compound, symmetry, functional, computed energy gap [eV]
In2Ga4O9, P-3c1, HSE06, 3.71